m-HfO$_{2}$, pair made of a Ba atom occupying a Hf lattice site and a W atom occupying a Hf lattice site, charge -1, spin 1/2, about C1 symmetry, nucleus: O with 1 W at 2.11 Å and 3 Hf at 2.20 to 2.30 Å, 2.11 Å from the atom with the most spin by PBEsol on HSE06 geometries (remark: the sign means little, as η is near 1) → nuclear quadrupole coupling constant of ¹⁷O -1.41 MHz
H$_{3}$PO$_{4}$-facilitated rupture of the Si–N linkage SiF$_{2}$-NH by H2O in a cyclic SiF$_{2}$NH(SiH$_{2}$NH)$_{2}$ cluster model of silicon nitride under aqueous conditions, extra explicit waters: 3, etchant: 1 M, mechanism: associative by ωB97M-V/C-PCM//B3LYP-D4 (remark: this method missed its lab check; the change with temperature is unreliable; ωB97M-V's Si-N barriers are far below those from measured etch rates) → log10 of the reaction rate per bond in 1/s from the Eyring equation at 80 °C with 1 M etchant 0.2, log10 of the reaction rate per bond in 1/s from the Eyring equation at 160 °C with 1 M etchant 2.5
Si, pair made of substitutional As and substitutional S, charge 0, Cs but nearly C3v symmetry, atom: the defect's S, with 3 Si as neighbours by PBEsol at r²SCAN's lattice → highest single-atom vibrational wavenumber in a 64-site cell with one k-point and all other atoms frozen 289 cm^-1
adsorbate-free Rh(111) surface, ordered monolayer of the phosphonic acid C6H7O3P (R-PO(OH)2 → RPO3H* + ½ H2, R = phenyl), 4.6 molecules/nm², 2 per cell by r²SCAN+rVV10 on rev-vdW-DF2 geometries (remark: this kind of calculation missed its lab check; such changes were mostly too negative) → work function change upon coating -2.31 eV
aqueous oxidation of the Si-As bond of SiH2(OH)-AsH2 (a cluster model of arsenic-doped silicon) by H2O2 with HF, 1 mol dm⁻³ preassociated etchant, 3 further water molecules treated explicitly, oxidation in more than one elementary step by ωB97M-V/C-PCM//B3LYP-D4 (remark: this method missed its lab check; no saddle was found, so a constrained structure stands in for it; in ωB97M-V/SMD it lies below a neighboring minimum, so is no barrier from that side) → ΔG at 25 °C from the separated reactants to the first transition state (Si–O bond formation with hydrogen transfer) 77.5 kJ mol⁻¹
alpha-quartz SiO$_{2}$, pair made of a C atom occupying an O lattice site and the K interstitial, charge 0, spin 1/2, about C1 symmetry, nucleus: Si with 3 O at 1.61 to 1.62 Å and 1 C at 1.82 Å, 1.82 Å from the atom with the most spin by DD-PBE0 on HSE06 geometries (remark: the isotropic part lacks core polarization) → ²⁹Si isotropic hyperfine coupling constant 48.2 MHz, axial component b of the ²⁹Si hyperfine tensor (A∥ = a + 2b) -1.20 MHz
uncovered (0001) surface of the hexagonal phase of La$_{2}$O$_{3}$, ordered monolayer of the sulfonic acid C10H5F17O3S (R-SO3H → RSO3* + H*, R = 1H,1H,2H,2H-perfluorodecyl, H* on a surface anion) by rev-vdW-DF2 (remark: not checked against measurements; a small difference, which magnifies errors; at one density or more, includes a rearrangement of the surface) → ΔE per added molecule (2.49 → 2.99 molecules/nm², ΔE < 0 favorable) -3.1 eV, ΔE per added molecule (2.99 → 3.74 molecules/nm², ΔE < 0 favorable) -3.3 eV
amorphous In-Ga-Zn oxide (In:Ga:Zn = 1:4:1), O atom (of those within 4 Å) whose 1s level changes most at an O vacancy (charge +2) by r²SCAN with a full core hole (remark: such values missed their lab check; a learned potential made the glass; most sites include a lasting rearrangement of the glass) → shift in the O K-edge absorption threshold from that of the same atom with no defect, average of the 4 sites with bonds to 2 gallium and 1 zinc atoms -0.46 eV, O K-edge NEXAFS onset shift from the defect-free reference at the same atom, averaged over 11 sites with 3 Ga nearest neighbors 0.05 eV, shift in the O K-edge absorption threshold from that of the same atom with no defect, average of the 3 sites with bonds to 1 gallium and 2 zinc atoms -0.22 eV, shift in the O K-edge absorption threshold from that of the same atom with no defect, average of the 3 sites with bonds to 2 indium and 2 gallium atoms -0.44 eV, shift in the O K-edge absorption threshold from that of the same atom with no defect, average of the 5 sites with bonds to 1 indium and 2 gallium atoms -0.24 eV, O K-edge XAS onset shift versus the same atom in the defect-free cell, averaged over 3 sites with 1 In, 1 Ga and 1 Zn neighbours -0.27 eV
a Ge dangling bond (backed by three O) near the interface of nitrided GeO2 on Ge(001), 5.1 Å into the amorphous GeO2 from interface 1, total charge 0, reaction: Ge• + HF → Ge-F + H by HSE06 hybrid DFT (remark: one path at one site in one model; the released atom ends up bonded, not free; an end point may not be fully relaxed; more than one step, with one saddle converged; the path dips below its end; not checked against measurements) → E$_{a}$,rev 1.73 eV
trigonal C1 W2 (P$\bar{3}$1m), bound F–vacancy pair, with the vacancy on the C site,, symmetry-distinct C site of lowest energy, 6 F–W and 1 F–C contacts, vacancy creation included, F via conversion of HF to H$_{2}$, elemental C reservoir by r²SCAN+rVV10 on rescaled r²SCAN geometries (remark: not checked against measurements) → E$_{sol}$ (no ZPE) 2.68 eV, solution energy including r2SCAN zero-point energy 2.62 eV
Al (Fm-3m), cleavage through a sheet of Ni on Al sites in the (111) plane, 3.63 Ni per nm² or 1 per 4 primitive cells of the plane, neutral cell, cut between atomic planes 2.30 Å apart by RPBE on rescaled r²SCAN geometries (remark: not checked against measurements) → rigid ΔW$_{sep}$ per Ni atom (doped minus pure crystal) 0.39 eV, peak cohesive stress in unrelaxed cleavage, approximated by the stress at r2SCAN's peak-stress opening 12.8 GPa, relative change in cohesive strength vs. the pure crystal (estimated at the r2SCAN peak-stress separation) 18.4 %
amorphous-phase ZnSnO$_{3}$, reaction Zn-O + H2O → Zn-OH + H-O of one molecule with one Zn-O bond, at one 2.01 Å bond chosen for a low-lying TS, where the attacked Zn has 4 O neighbors and the leaving O has 2 Sn and 1 Zn, at 98° and 132° to the bond by transition-state theory on r²SCAN+rVV10 (remark: not checked against measurements; a learned potential made the glass; other bonds change too; may be several orders of magnitude too high; the search is unsure in glasses with a metal; no tunnelling or back reaction) → common logarithm of the rate constant in s⁻¹ at T = 25 °C, given a molecule neighboring the bond 5.0
alpha-Al2O3 (R-3c), Cl on O's site next to Zr on Al's site, charge +1, spin 1/2, about C1 symmetry, nucleus: Cl with 3 Al at 2.13 to 2.27 Å and 1 Zr at 2.39 Å, part of the defect, 2.39 Å from the atom with the most spin by PBEsol on HSE06 geometries → eQV_zz/h for ³⁵Cl 14.4 MHz, Voronoi spin population of the atom 0.056 electrons
tetragonal O4 Si1 Zr1 (I4$_{1}$/amd), oxygen divacancy, in the q = -2 charge state by r2SCAN meta-GGA (remark: such values missed their lab check) → initial-state O 1s core-level binding energy shift relative to the pristine crystal for an atom 3.3 Å from the defect center -1.18 eV, initial-state O 1s core-level binding energy shift relative to pristine bulk for an atom 3.5 Å from the defect center (3rd highest value among 3 inequivalent site types at that distance) -0.84 eV, O 1s BE shift vs. defect-free bulk in the initial-state approximation (single atom 3.5 Å from the defect centre, 2nd highest in value of 3 environments at this distance) -0.46 eV, initial-state ΔE$_{B}$(O 1s), defective minus perfect crystal, for a single atom 3.5 Å from the defect centre (highest signed value of 3 site types there) -0.29 eV, initial-state O 1s core-level binding energy shift relative to the pristine crystal for an atom 3.7 Å from the defect center -0.77 eV, initial-state O 1s core-level binding energy shift relative to the pristine crystal for an atom 4.1 Å from the defect center -1.23 eV
Ag diffusion along the Σ5 (210)[001] symmetric tilt grain boundary in fcc Ir by RPBE (remark: the same calculation in r2SCAN missed its lab check) → activation enthalpy of diffusion in the [001] direction, including any defect formation enthalpy 2.91 eV, activation enthalpy of diffusion in the [1$\bar{2}$0] direction, including any defect formation enthalpy 3.25 eV, minimum activation energy over directions, referenced to bulk diffusion -0.86 eV, activation energy in the easiest direction minus the bulk value, plus the segregation energy -1.89 eV
amorphous In-Ga oxide (In:Ga = 1:5), Ga atom (neighbours O at 1.82, 1.90, 1.95 and 1.99 Å; nearest metal Ga at 2.90 Å; 2.13 Å from the defect) at an O vacancy holding one H (charge 0; as H on metal; the missing O was bonded to 3 Ga; nearest metals Ga at 1.8 Å, Ga at 2.1 Å, Ga at 2.1 Å, In at 3.2 Å and Ga at 3.4 Å) by HSE06 on r²SCAN geometries (remark: a learned potential made the glass; it may ionize in a larger cell; this form is never the stable one in HSE06) → spin-up minus spin-down s-electron count in the atomic PAW sphere 0.025 electrons, α minus β p-electron population in the atom's PAW sphere 0.025 electrons, d-projected spin population within the atomic PAW sphere 0.010 electrons
orthorhombic Ni1 Si1 (Pnma), freestanding 0.84 nm (001) film, 12 atomic layers thick, terminated on each side by Si 0.59 Å above the next Ni plane before relaxation, ordered top-side H adsorption at 5.9×10¹⁴ atoms/cm², [010] transport at 300 K by r2SCAN meta-GGA (remark: not checked against measurements) → conductivity relative to bulk at the same constant relaxation time 0.606
Be-Si codoped zincblende GaN with 4.17% and 4.17% of the cations replaced, respectively, 0 GPa, Ga$_{44}$Be$_{2}$Si$_{2}$N$_{48}$ quasirandom supercell, single configuration by r²SCAN+rVV10 → effective coordination number of Ga 4.0, mean bond length around Ga 1.941 Å, effective coordination number of Si 4.0, mean bond length around Si 1.771 Å, effective coordination number of Be 3.9, mean bond length around Be 1.812 Å
organosilicate glass (SiCOH) with 25% of the bridging O atoms replaced by CH$_{2}$ (Si$_{32}$C$_{16}$O$_{48}$H$_{32}$ supercell), reaction Si-C + CH3OH → Si-OCH3 + H-C of one molecule with one Si-C bond, for one 1.86 Å Si–C bond selected for low transition-state energy, attacked Si coordinated by 3 O and 1 C, leaving C by 2 H and 2 Si, at 110°, 110° and 112° to the breaking bond by PBE0-D3(BJ) on r²SCAN+rVV10 geometries (remark: the glass is a bond-switching model) → calculated E$_{g}$ (Γ point, unreacted cell without the molecule) 7.13 eV, calculated Γ-point band gap of the supercell in the pre-reaction complex 6.97 eV, calculated E$_{g}$(Γ) at the transition state 6.94 eV, calculated Γ-point band gap of the product supercell 7.17 eV
a-InZnO (In:Zn = 1:3), O atom (of those within 4 Å) whose 1s level changes most at interstitial H (charge -1) by LAK on r²SCAN geometries (remark: such values missed their lab check; a learned potential made the glass; some sites may ionize in a larger cell; some sites aren't minima in HSE06; some sites include a lasting rearrangement of the glass; most sites probably have a lower form) → mean abs(C_Q) of ¹⁷O over 28 sites 2.52 MHz, minimum magnitude of the ¹⁷O quadrupolar coupling constant C_Q over 28 sites 0.50 MHz, ¹⁷O NMR quadrupolar coupling magnitude abs(C_Q), highest of 28 sites 4.67 MHz, 1σ variation over 28 sites in the unsigned ¹⁷O NMR quadrupolar coupling C_Q 1.10 MHz, ¹⁷O NMR quadrupolar coupling magnitude abs(C_Q), averaged over the 7 sites with 2 O–In and 2 O–Zn bonds each 1.81 MHz, ¹⁷O NMR quadrupolar coupling magnitude abs(C_Q), averaged over the 13 sites with 1 O–In and 3 O–Zn bonds each 2.57 MHz
monoclinic Ga1 In1 O4 Zn1 (P2/m), pair made of a W atom occupying an In lattice site and a vacancy on the Ga sublattice, Ga and Zn ordered in rows, charge -1, spin 1/2, on the In site with 6 O at a mean 2.19 Å, about C1 symmetry, nucleus: Ga with 5 O at 1.85 to 2.15 Å, 3.67 Å from the atom with the most spin by PBEsol on HSE06 geometries (remark: sensitive to the k-mesh; the isotropic part lacks core polarization) → gallium-69 contact hyperfine constant 23.0 MHz, ⁶⁹Ga anisotropic hyperfine parameter b (A∥ = a + 2b) 1.09 MHz
amorphous In-Zn oxide (In:Zn = 2:1), In atom (bonded to 5 O; to 6 O without the defect; 2.77 Å from the defect) at an O vacancy (charge +2; the missing O was bonded to 4 In and 1 Zn; nearest metals Zn at 2.3 Å, In at 2.4 Å, In at 2.4 Å, In at 2.5 Å and In at 2.8 Å) by LAK on r²SCAN geometries (remark: such values missed their lab check, which had only other elements; a learned potential made the glass; includes a lasting rearrangement of the glass) → ¹¹⁵In C_Q 257 MHz
S out-diffusion at the Ta(110) surface, sulfur at 1.6 atoms/nm², resurfacing from the most favorable site at most 2.15 Å deep to the most favorable surface site by RPBE on rescaled rev-vdW-DF2 geometries (remark: not checked against measurements; a host atom moved far off its site; the saddle leads to a state with a displaced host atom) → E$_{a}$ (overall, without ZPE) 0.24 eV
amorphous In-Ga-Zn-O (In:Ga:Zn = 3:1:1), Zn atom (neighbours O at 1.96, 1.99 and 2.04 Å; H at 1.60 Å; nearest metal In at 3.06 Å; 1.6 Å from the defect) at an O vacancy holding one H (charge -1; as H on metal; the missing O was bonded to 2 In and 2 Zn; nearest metals Zn at 1.7 Å, In at 2.2 Å, Zn at 2.3 Å, In at 2.6 Å and Zn at 3.7 Å) by r2SCAN meta-GGA (remark: such values missed their lab check; a learned potential made the glass; it may ionize in a larger cell; metals trap two of the electrons, and in HSE06 such forms are almost never as stable as charge +1; the sign means little, as η is near 1) → C_Q(⁶⁷Zn) 19.5 MHz, η (EFG) 0.99
monoclinic ZrO2 (P21/c), Sr on Zr's site next to a vacancy of O, in its lowest form at each charge by HSE06 hybrid DFT (remark: not checked against measurements) → Ω$_{rel}$ for q = -2 with E$_{F}$ at the valence-band maximum 9.3 Å3, relaxation volume in charge state -2 with the Fermi level at the conduction band minimum 10.4 Å3, biaxial strain coefficient of the formation energy ((001) plane, tensile strain positive) in charge state -2, Fermi energy at the valence-band maximum -270 meV/%, formation energy change per unit tensile strain under [100] uniaxial stress, q = -2, E$_{F}$ at the valence band maximum -108 meV/%
β-Si$_{3}$N$_{4}$, pair made of a C atom occupying a N lattice site and a vacancy on the N sublattice, on N bonded to 3 Si at 1.74 Å on average and N bonded to 3 Si at 1.74 Å on average, magnetization 1 μB per cell at charge -1 and 0 μB per cell at charge -2, not the lowest-energy form at charge -1 by HSE06 hybrid DFT (remark: the pair isn't bound at some charges; such values missed their lab check) → free-to-bound emission linewidth at 0 K (electron capture in charge state -1) 0.57 eV, PL FWHM (0 K, hole capture, initial charge -2) 0.57 eV
trigonal YOF, Ni interstitial by HSE06 hybrid DFT (remark: a lower state may be missing; less sure for a partly filled d or f shell; the carriers may be the host's own; a charge may not be stable; the host's gap may be too narrow; this method missed its lab check) → transition level ε(+2/+3) measured from the VBM 0.61 eV, transition level ε(+2/+3) measured down from the CBM 6.02 eV
cubic In$_{2}$O$_{3}$ (space group Ia-3) in which Ce replaces 3.12% of the In atoms (9.5×10²⁰ cm⁻³), neutral dopant in a periodic supercell, site coordinated by 6 O, undoped r2SCAN lattice parameters, site symmetry 2, without SOC by TASK on r²SCAN geometries (remark: the same calculation in HSE06 missed its lab check; another form is close in energy, and other methods may prefer it; dopant states pin the Fermi level, so the carrier count is an estimate) → Burstein–Moss shift of the undoped host at the same electron concentration in the rigid-band approximation 0.616 eV, electron optical mass (pristine host, rigid-band model, same carrier concentration) 0.325 mₑ, unscreened ħω_p (undoped host, rigid bands, same electron concentration) 1.17 eV
reactant complex of the gas-phase oxidative addition Ru(CH3)Cp(CO) + CH3CH2I → Ru(C2H5)(CH3)CpI(CO), singlet state by ωB97M-V//ωB97X-D3(BJ) (remark: not checked against measurements) → H − H(separated reactants) at 298 K -89.8 kJ mol⁻¹
Mo(CH2CHCH2)Cp(CO)2 adsorbed on Mo(321) precovered with 6.6 CO per nm², 1.67 nm² cell by r²SCAN+rVV10//rev-vdW-DF2 (remark: the same calculation in rev-vdW-DF2 missed its lab check on clean surfaces; an adsorbate's ring lies on the surface, and has nearly left its metal; an adsorbed state may be short-lived) → adsorption energy penalty vs. the clean surface (positive = weaker binding) 2.57 eV
gas-phase H$_{2}$O activation by MoBr$_{4}$ through oxidative addition to yield MoH(OH)Br$_{4}$ by transition-state theory with Eckart tunneling on CCSD(T)//ωB97X-D3(BJ) (remark: the same calculation in ωB97M-V missed its lab check on rates; a lower saddle may exist; needs a change of spin, so may be far slower; another path, which needs no crossing of spins, may set the rate; may be far slower at low pressure; its basis overbinds saddles with such heavy atoms, so the barrier is probably too low) → log10 of the HPL rate coefficient (cm³ molecule⁻¹ s⁻¹) on the singlet PES at 100 °C -40.3, log10 of the HPL rate coefficient (cm³ molecule⁻¹ s⁻¹) on the singlet PES at 200 °C -34.6, log10 of the HPL rate coefficient (cm³ molecule⁻¹ s⁻¹) on the singlet PES at 300 °C -30.8, log10 of the HPL rate coefficient (cm³ molecule⁻¹ s⁻¹) on the singlet PES at 400 °C -28.1
HfSiO4 (I41/amd), F on O's site next to Y on Hf's site, charge +1, spin 1/2, about Cs symmetry, nucleus: O with 1 Si at 1.63 Å and 2 Hf at 2.13 to 2.25 Å, 2.72 Å from the atom with the most spin, mean of 2 alike by HSE06 hybrid DFT → ¹⁷O A-tensor eigenvalue of smallest magnitude 2.11 MHz, ¹⁷O HFC principal value A$_{ii}$ (second largest in magnitude) 2.33 MHz, oxygen-17 hyperfine interaction tensor eigenvalue farthest from zero -18.3 MHz, core spin-polarisation contribution to A$_{iso}$(¹⁷O) 5.56 MHz